{"formula": "anatase TiO2", "sg": "I41/amd", "case": "vacancy of Ti next to interstitial H", "xc": "HSE06", "remark": "the host may rearrange around v_Ti–H_i(+1); shallow levels aren't counted", "upper limit of the stable charge-state range [e]": 1}
{"formula": "m-zirconia", "case": "magnesium incorporated on the zirconium sublattice complexed with scandium incorporated on the zirconium sublattice (Mg_Zr–Sc_Zr)", "xc": "HSE06", "binding energy for EF at midgap (energy released on pairing) [eV]": -0.30, "binding energy for EF at the CBM (energy released on pairing) [eV]": -0.30}
{"formula": "(101) ordered Ba0.25Sr0.75TiO3 surface", "sg": "P4/mmm, #123", "case": "terminated by a half-occupied layer of SrO, with TiO2, SrO, TiO2 and BaO beneath", "xc": "r2SCAN", "outward relaxation of surface O atoms relative to the slab center [angstrom]": 0.02, "outward relaxation of surface Sr atoms relative to the slab center [angstrom]": -0.29}
{"formula": "AgMg2InS4", "sg": "I-42m", "case": "neutral Ag vacancy, Ag-rich", "xc": "r2SCAN", "unrelaxed E_form [eV]": 1.93}
{"formula": "rock salt magnesium oxide", "case": "boron incorporated on the magnesium sublattice complexed with gallium incorporated on the magnesium sublattice (B_Mg–Ga_Mg)", "xc": "HSE06", "remark": "B_Mg–Ga_Mg(-3) has rearranged away from the named sites; the host may rearrange around B_Mg–Ga_Mg(-3); some electrons of B_Mg–Ga_Mg(-3) may be the host's own; some electrons of B_Mg(-2) may be the host's own", "binding energy for B_Mg^{2-} + Ga_Mg^{-} -> (B_Mg–Ga_Mg)^{3-} (energy released on pairing) [eV]": 1.59}
{"formula": "wurtzite beryllium oxide", "case": "Ti_i diffusion, 2+ charge state, unpaired electrons: 2", "xc": "r2SCAN", "remark": "this method missed its lab check", "diffusion barrier in the (0 0 1) plane [eV]": 1.21}
{"formula": "zinc blende ZnS", "case": "Ag_i diffusion, 1+ charge state", "xc": "HSE06", "3D migration barrier [eV]": 0.29}
{"formula": "Ga3AlN4", "sg": "P-43m", "case": "Mg on Al's site, in the growth that favours it most", "xc": "r2SCAN with HSE06 band edges", "remark": "further charges may be stable", "defect formation energy of the 0 charge state for EF at the valence band edge [eV]": 2.16, "defect formation energy of the -1 charge state for EF at the valence band edge [eV]": 2.84}
{"formula": "LaCuTeS", "sg": "P2_1/c, #14", "case": "fluorine incorporated on the tellurium sublattice (F_Te)", "xc": "r2SCAN with HSE06 band edges", "(+/0) CTL above the VBM [eV]": 1.05, "(+/0) CTL below the CBM [eV]": 0.01}
{"formula": "(010) Ca2InRhO6 surface", "sg": "P2_1/c, #14", "case": "O-terminated, with O and Ca beneath, from the bulk band edges", "xc": "HSE06", "E_vac − E_VBM [eV]": 6.7}
{"formula": "TbHoO2Br2", "sg": "P4mm", "xc": "r2SCAN+rVV10", "bulk interlayer spacing [angstrom]": 8.20, "minimum interatomic separation between neighbouring layers [angstrom]": 3.82}
{"formula": "Sc2TiO5", "sg": "Cmc21", "case": "(010) surface, ending in O over O and ScTi", "xc": "r2SCAN", "surface energy per unit area [J/m2]": 1.3}
{"formula": "(001) ScAs3S6 surface", "sg": "P2_1/m, #11", "case": "terminated by S (out of AsS2), with AsS (out of AsS2) and As beneath", "xc": "r2SCAN+rVV10", "directionally averaged tensile surface stress [N/m]": 0.3}
{"formula": "silicon-I", "case": "interstitial nitrogen atom (N_i), in the growth that favours it most", "xc": "r2SCAN with HSE06 band edges", "defect formation energy of the +1 charge state for EF at the valence band edge [eV]": 2.77, "defect formation energy of the 0 charge state for EF at the valence band edge [eV]": 3.30, "defect formation energy of the -1 charge state for EF at the valence band edge [eV]": 4.22}
{"formula": "argyrodite-type Ag7TaS6", "sg": "Pc, #7", "case": "chlorine incorporated on the sulfur sublattice (Cl_S), site 2a at 0.94 0.25 0.36, in the growth that favours it most", "xc": "r2SCAN with HSE06 band edges", "defect formation enthalpy with the Fermi energy at midgap [eV]": 0.64}
{"formula": "(010) Ba4YPt3O12 surface", "sg": "C2/m, #12", "case": "terminated by 2 O, with 2 O and Ba4YPt3O4 beneath", "xc": "r2SCAN", "outward relaxation of surface O atoms relative to the slab center [angstrom]": -0.45}